Calculated properties

AlO<sub>3</sub>V (Pnma, orthorhombic) by HSE06 → ε<sub>inf</sub> 4.60, refractive index 2.14, birefringence δ 0.136, sub-gap reflectivity R 0.132, optical polarizability 5.78 Å³ per formula unit